DFT results

| formula | space group | system | theory | result |
|---|---|---|---|---|
| SrCa3Ag4 | P3m1 | on the lattice of SrCa3Cu4 | PET-OMat-S (machine-learned potential) | second-order elastic constant C11 49.01 GPa; second-order elastic constant C12 44.92 GPa; second-order elastic constant C13 46.79 GPa; second-order elastic constant C33 38.85 GPa; second-order elastic constant C44 16.83 GPa |
| FeCo4Ni | P6/mmm | - | PBEsol | second-order elastic constant C11 398.2 GPa; second-order elastic constant C12 172.8 GPa; second-order elastic constant C13 116.5 GPa; second-order elastic constant C33 431.1 GPa; second-order elastic constant C44 47.64 GPa; νH 0.331 |